Calculated properties

Formula, Space group, Case, Functional, Remark, Result
Ta2Te3 (tantalum telluride), -, "sulfur on the tellurium site (STe) (site 1 of 3) in a sheet, 1 of 18 replaced", GGA-PBEsol, -, substitution energy -1.06 eV
Zr-Ti-Ag compound ZrTiAg, -, "slab model of the (100) surface, about 9 Å thick, with copper in place of the outermost silver", r²SCAN, -, density of states within about 0.2 eV of the Fermi level 0.870 states/eV per atom; spin polarisation near the Fermi level 9.27 %; largest spin moment on one atom 1.437 μB
Ba4SSe3, R-3m, "neutral Se vacancy (site 2 of 2), 32-atom cell", r2SCAN+rVV10, "doubtful: the moment doesn't fit the electron count, so bands are partly filled on this k-mesh", computed widest gap near the Fermi level 1.470 eV; computed gap between filled and empty levels 0.000 eV
Fe3Co4Ga, P4/mmm, "neutral Ga-on-Co antisite, 32-atom cell, from the pure elements", PET-OMat-S (machine-learned potential), -, defect formation energy 0.58 eV
Hf-Pd-Ag compound Hf2Pd3Ag, P4mm, -, GGA-PBEsol, -, elastic constant C33 279.9 GPa; elastic constant C44 72.56 GPa; Poisson's ratio (Hill average) 0.327; longitudinal speed of sound in a polycrystal 4.465 km/s; transverse speed of sound in a polycrystal 2.263 km/s; elastic Debye temperature 294.6 K
Sr2ScRuO6 (strontium scandium ruthenium oxide), R-3, "fluorine on the oxygen site (FO), 1 of 18 replaced", r2SCAN+rVV10, not the ground state; doubtful: it includes the strain energy of another functional's geometry, substitution energy -1.26 eV
Al3PAsSb, C222, -, SCAN, doubtful: it includes the strain energy of another functional's geometry, energy of formation -0.47 eV per atom
A15 triniobium germanide, -, -, GGA-PBEsol, -, density of states within about 0.4 eV of the Fermi level 1.093 states/eV per atom
Sr2ZnNAs, P2_1/m, "(010) slab, 4.0 Å thick layer", MS-PBEl, -, ionization potential 2.88 eV
Rb-K-Au-Bi compound Rb2KAu3Bi2, R-3m, "tellurium on the bismuth site (TeBi), 1 of 8 replaced", r2SCAN+rVV10, doubtful, net spin moment of the cell 0.000 μB; largest spin moment on one atom 0.000 μB
V-Cr-Fe compound VCrFe5, I4mm, -, r²SCAN, doubtful, volume 11.8 Å³ per atom
V3C (vanadium carbide), Pnma, "(100) slab, 8.2 Å thick layer", r²SCAN, -, surface energy 3.50 J/m²